[HSE06 hybrid DFT] PtC₈H₁₂S₄ (P-1): calculated band-gap energy = 0.67 eV
[r2SCAN meta-GGA] CdCuPr (P-62m) (remark: metallic, and in good metals electrons carry most of the heat): B/G = 3.09, longitudinal wave speed cL = 3.54 km/s, transverse sound velocity = 1.68 km/s, average sound velocity = 1.89 km/s, θD = 199 K, κph,min = 0.48 W/(m·K)